WNbS₂Te₂, chlorine substituting for sulfur (ClS) (next to 2 Nb and 1 W) in a sheet, 1 in 12
functional: r²SCAN+SOC
remark: doubtful: the cells may differ in a second way, such as a distortion that only some of them made, so their differences needn't come from the stated change
density of states N(E) averaged over approximately E_F ± 0.4 eV: 0.458 states/eV per atom

ordered Ta₀.₅Nb₀.₅N (P6̄2m)
functional: HSE12
density of states N(E) averaged over approximately E_F ± 0.4 eV: 0.026 states/eV per atom

NiNdSb₂(100) (P4/nmm), 4.3 Å film
functional: DFT-PBEsol
work function Φ: 3.9 eV

SnCdKRb (Amm2)
functional: r²SCAN0
calculated band gap E_g: 1.0 eV